{"formula": "trigonal Mg₂CdP₂", "sg": "P3m1, #156", "xc": "WC", "remark": "doubtful: it includes the strain energy of another functional's geometry", "formation energy [eV atom⁻¹]": -0.47}
{"formula": "tetragonal AuAs", "sg": "I4/mmm, #139", "xc": "optB88-vdW", "formation energy [eV atom⁻¹]": 0.09}
{"formula": "orthorhombic ordered Ba₀.₅Ca₀.₅", "sg": "Pmmn, #59", "xc": "DFT (r2SCAN)", "formation energy [eV atom⁻¹]": 0.05}
{"formula": "trigonal Sr₃OSe₂", "sg": "P3̄m1, #164", "xc": "DFT-PBEsol", "formation energy [eV atom⁻¹]": -2.19}